Computed values

| Formula | System | Theory | Remark | log10 of the rate constant from the adsorbed state in s⁻¹ at 250 °C |
|---|---|---|---|---|
| a-HfO2 slab with 6.7 surface OH per nm² | reaction SiMe3Cl → SiMe3* + Cl* (SiMe3Cl = chlorotrimethylsilane), 1.19 nm² cell, gas at 10 Pa | transition-state theory on rev-vdW-DF2//r²SCAN+rVV10 | this method missed its lab check on sticking probabilities; a lower path may exist; one patch of a glass that a learned potential made; with estimated vibrations | 1.8 |